Calculated properties

[r²SCANh] Ba2AuP (space group Fm-3m): atomic volume = 30.6 Å³/atom
[Meep, on r²SCAN with the gap of HSE06] Sn3WO6 (space group P21/m), gap: HSE06, wavelength: 193, period: 100, width: 30, height: 150: WGP extinction ratio at λ = 193 nm = 41.0 dB, TM transmittance of the wire grid at 193 nm = 26 %